At the r2SCAN meta-GGA level, interstitial H in amorphous InGaZnO4 (charge -1, as a hydroxyl whose O is bonded to In at 2.23 Å, In at 2.31 Å, In at 2.34 Å, with the next O 2.22 Å from H) (remark: a learned potential made the glass; this method's wavenumbers just missed their lab check) shows an O-H stretching frequency in the harmonic approximation of 3562 1/cm, an O–H bond distance of 0.977 angstrom and a H Bader charge of 0.58 e.